DFT results

r²SCAN run on Ir-Co-Ni-Al compound IrCoNiAl3 (Amm2, no. 38), (010)-oriented surface, 4.1 Å thick layer finished: mean distance to the nearest neighbour = 2.486 Å, distance between the film's outermost nuclei = 2.141 Å, shortest distance between two atoms = 2.462 Å
r²SCAN run on HgIn4P4S (R3m, no. 160), (11-20)-oriented surface, 6.2 Å thick layer finished: electron affinity = 4.41 eV
AM05 run on KNaMg2P2 (P4mm), Te substituting for P (site 2 of 2), 1 in 8 finished: computed gap between filled and empty levels = 0.000 eV
optB88-vdW run on Pd-Ag-Al compound Pd3Ag2Al (C2/m, no. 12), V_Ag (q = 0) (site 3 of 3), 36-atom cell, μ_i = μ_i(pure element) (remark: doubtful: it includes the strain energy of another functional's geometry) finished: formation energy = 1.19 eV